crystal  space group  method  result
orthorhombic SiS2  Ibam  r2SCAN+D4  theoretical electronic band gap 3.17 eV
PbFe₂ZrO₆  R3  PBE  a-axis length 5.456 Å; unit cell dimension c 14.30 Å; crystal density 6.840 g/cm^3; mean nearest-neighbour distance 2.029 Å; minimum first-shell distance around Fe 1.932 Å; longest Fe–neighbour distance in the first coordination sphere 2.156 Å